At the r2SCAN+rVV10 level, the reaction As(CH3)3(g) → As(CH3)2* + CH3* (dissociative adsorption; As(CH3)2 goes to the P atom and CH3 to the In atom) at two bonded surface atoms (bare In and bare P) on clean InP(110) (1.47 nm² cell) shows a TS bond length of the new As-P bond of 3.00 angstrom, a TS bond length of the new C-In bond of 2.33 angstrom and a saddle-point distance R(As···C) of the bond broken in the reaction of 2.75 angstrom.